First-principles data

compound & space group & theory & Fe orbital magnetic moment (spin quantization axis along a) [μ_B] \\
\hline
Co1 Fe1 Nb1 Zn1 & F$\bar{4}$3m & r²SCAN + SOC & 0.044 \\